Relaxed structures from a DFT study of the reaction CH3* + H* → CH4(g) (recombinative desorption) at two top atoms that face each other across a trough (Al-CH3 and As-H) on otherwise clean AlAs(110)

They can include metastable forms, forms that only their symmetry keeps from distorting, and reference structures, such as a clean host or a free molecule. Many lattices were held, and may come from another functional. Learned potentials proposed many of the starting structures, and made any amorphous part.

A slab (30 Al, 30 As, 1 C and 16 H atoms), relaxed in r2SCAN+rVV10 with the first 24 atoms held:
77
Lattice="12.0183 0 0 0 11.331 0 0 0 25" pbc="T T F"
H 0 0.912 6
H 4.006 0.912 6
H 8.012 0.912 6
H 2.003 3.366 6.041
H 6.009 3.366 6.041
H 10.015 3.366 6.041
H 0 6.578 6
H 4.006 6.578 6
H 8.012 6.578 6
H 2.003 9.031 6.041
H 6.009 9.031 6.041
H 10.015 9.031 6.041
Al 0 0 7.29
Al 4.006 0 7.29
Al 8.012 0 7.29
As 2.003 4.249 7.29
As 6.009 4.249 7.29
As 10.015 4.249 7.29
Al 0 5.665 7.29
Al 4.006 5.665 7.29
Al 8.012 5.665 7.29
As 2.003 9.915 7.29
As 6.009 9.915 7.29
As 10.015 9.915 7.29
Al 2.008 8.409 9.244
As 8.013 1.341 9.316
As 4.011 1.354 9.307
As 12.016 1.352 9.309
Al 2.004 2.766 9.27
Al 6.016 2.768 9.268
Al 10.009 2.766 9.267
As 0 7.007 9.323
As 4.006 6.996 9.331
As 8.009 7.015 9.317
Al 6 8.418 9.262
Al 10.014 8.417 9.26
As 2.006 4.159 11.296
As 6.018 4.169 11.284
As 10.005 4.173 11.286
Al 0.001 5.582 11.305
Al 4.012 5.588 11.334
Al 8.006 5.607 11.305
As 2.004 9.829 11.256
As 6.012 9.804 11.302
As 10.009 9.804 11.301
Al 4.022 11.241 11.26
Al 8.009 11.241 11.285
Al 12.002 11.233 11.257
As 4.019 1.403 13.221
As 12.017 1.395 13.213
Al 2.048 8.325 13.208
As 8 1.365 13.264
As 8.003 7.014 13.342
As 12.015 6.995 13.342
Al 2.012 2.832 13.399
Al 6.017 2.846 13.382
Al 9.996 2.8 13.352
As 4.022 6.933 13.375
Al 5.97 8.411 13.368
Al 10.013 8.423 13.372
Al 8.01 10.881 14.835
Al 4.227 10.984 14.816
Al 11.808 10.977 14.806
Al 0.031 5.092 14.876
Al 7.972 5.119 14.88
As 2.006 9.968 15.13
Al 3.988 5.466 15.422
As 2.01 3.953 15.519
As 5.985 3.981 15.506
As 10.006 3.976 15.492
As 6.051 9.66 15.537
As 9.979 9.66 15.54
H 2.008 9.053 16.325
C 3.921 6.587 17.034
H 2.984 7.153 17.088
H 4.749 7.3 17.104
H 3.957 5.947 17.923

A slab (30 Al, 30 As, 1 C and 16 H atoms), relaxed in r2SCAN+rVV10 with the first 24 atoms held:
77
Lattice="12.0183 0 0 0 11.331 0 0 0 25" pbc="T T F"
H 0 0.912 6
H 4.006 0.912 6
H 8.012 0.912 6
H 2.003 3.366 6.041
H 6.009 3.366 6.041
H 10.015 3.366 6.041
H 0 6.578 6
H 4.006 6.578 6
H 8.012 6.578 6
H 2.003 9.031 6.041
H 6.009 9.031 6.041
H 10.015 9.031 6.041
Al 0 0 7.29
Al 4.006 0 7.29
Al 8.012 0 7.29
As 2.003 4.249 7.29
As 6.009 4.249 7.29
As 10.015 4.249 7.29
Al 0 5.665 7.29
Al 4.006 5.665 7.29
Al 8.012 5.665 7.29
As 2.003 9.915 7.29
As 6.009 9.915 7.29
As 10.015 9.915 7.29
Al 2.01 8.41 9.245
As 8.013 1.342 9.316
As 4.01 1.354 9.309
As 12.016 1.353 9.308
Al 2.004 2.767 9.271
Al 6.015 2.768 9.269
Al 10.01 2.765 9.267
As 0 7.008 9.324
As 4.007 6.996 9.331
As 8.01 7.015 9.317
Al 6.002 8.419 9.263
Al 10.014 8.418 9.26
As 2.007 4.16 11.298
As 6.019 4.168 11.287
As 10.005 4.172 11.288
Al 0.001 5.582 11.304
Al 4.014 5.588 11.335
Al 8.007 5.607 11.304
As 2.002 9.832 11.258
As 6.009 9.808 11.302
As 10.007 9.806 11.301
Al 4.02 11.245 11.265
Al 8.007 11.244 11.286
Al 12 11.236 11.258
As 4.017 1.407 13.227
As 12.016 1.396 13.215
Al 2.048 8.328 13.209
As 7.998 1.367 13.268
As 8.002 7.015 13.338
As 12.015 6.996 13.341
Al 2.009 2.834 13.401
Al 6.016 2.849 13.388
Al 9.994 2.802 13.355
As 4.021 6.934 13.372
Al 5.969 8.414 13.367
Al 10.012 8.424 13.37
Al 8.015 10.878 14.835
Al 4.228 10.985 14.818
Al 11.813 10.977 14.808
Al 0.027 5.094 14.877
Al 7.97 5.125 14.883
As 2.011 9.967 15.134
Al 3.981 5.477 15.424
As 2.008 3.958 15.521
As 5.98 3.992 15.511
As 10.003 3.978 15.497
As 6.054 9.661 15.538
As 9.984 9.659 15.54
H 2.011 9.048 16.325
C 3.888 6.62 17.019
H 4.654 7.402 17.041
H 2.908 7.107 17.091
H 4.006 6.012 17.923

A slab (30 Al, 30 As, 1 C and 16 H atoms), relaxed in r2SCAN+rVV10 with the first 24 atoms held:
77
Lattice="12.0183 0 0 0 11.331 0 0 0 25" pbc="T T F"
H 0 0.912 6
H 4.006 0.912 6
H 8.012 0.912 6
H 2.003 3.366 6.041
H 6.009 3.366 6.041
H 10.015 3.366 6.041
H 0 6.578 6
H 4.006 6.578 6
H 8.012 6.578 6
H 2.003 9.031 6.041
H 6.009 9.031 6.041
H 10.015 9.031 6.041
Al 0 0 7.29
Al 4.006 0 7.29
Al 8.012 0 7.29
As 2.003 4.249 7.29
As 6.009 4.249 7.29
As 10.015 4.249 7.29
Al 0 5.665 7.29
Al 4.006 5.665 7.29
Al 8.012 5.665 7.29
As 2.003 9.915 7.29
As 6.009 9.915 7.29
As 10.015 9.915 7.29
As 0.001 1.346 9.315
As 4.007 1.347 9.315
As 8.012 1.347 9.315
Al 2.004 2.761 9.265
Al 6.01 2.762 9.266
Al 10.016 2.759 9.265
As 0.001 7.012 9.315
As 4.007 7.009 9.318
As 8.012 7.012 9.315
Al 2.006 8.425 9.265
Al 6.008 8.425 9.265
Al 10.015 8.425 9.265
As 2.005 4.156 11.295
As 6.01 4.157 11.297
As 10.016 4.158 11.294
Al 0.003 5.586 11.286
Al 4.008 5.586 11.295
Al 8.012 5.586 11.287
As 2.005 9.82 11.297
As 6.009 9.823 11.292
As 10.014 9.819 11.295
Al 0 11.248 11.286
Al 4.006 11.252 11.286
Al 8.013 11.25 11.285
As 0.002 1.358 13.285
As 4.008 1.363 13.286
As 8.013 1.363 13.284
As 0.002 7.027 13.29
As 4.009 7.022 13.297
As 8.012 7.028 13.29
Al 2.003 2.783 13.366
Al 6.011 2.786 13.372
Al 10.018 2.781 13.365
Al 2.008 8.447 13.373
Al 10.017 8.449 13.371
Al 6.008 8.451 13.367
Al -0.001 5.171 14.831
Al 8.01 5.174 14.835
Al 0.002 10.844 14.836
Al 4.008 10.845 14.833
Al 8.02 10.847 14.831
Al 4.004 5.21 14.898
As 1.998 4.002 15.496
As 6.011 4.007 15.503
As 10.015 4.006 15.5
As 2.006 9.677 15.505
As 6.016 9.686 15.497
As 10.019 9.676 15.505
H 4.777 7.074 16.733
H 3.085 6.538 17.08
C 4.044 6.84 17.51
H 3.876 7.755 18.079
H 4.424 6.049 18.154
